DFT results

1. bulk LaCl3 in P63/m, etch reaction LaCl3(s) + 3 Hdmae(g) → La(dmae)3(g) + 3 HCl(g) (dmae = 2-dimethylaminoethoxide): ωB97M-V//r2SCAN+rVV10 (remark: only r2SCAN+rVV10 has a lab check's verdict) overall reaction energy per atom removed 4.13 eV